α-SnO (#129), Na-for-Sn substitution neighboring a H interstitial, charge 0, atom: Sn with 3 O at 2.11 to 2.20 Å, 3.7 Å from the defect; PBEsol ΔSCF on r²SCAN geometries (remark: such values missed their lab check, which had only other elements); core-level Sn 3d binding-energy shift (relative to the perfect crystal): -0.01 eV
abstraction reaction Sn(CH3)4 + OH → Sn(CH2)(CH3)3 + H2O in the gas phase; PBE0-D3(BJ)//ωB97X-D3(BJ); reaction enthalpy at 298 K: -61.7 kJ/mol